First-principles data

[HSE06] MnC2O6 (R-3), sheet, 1 layer: ionization potential = 9.01 eV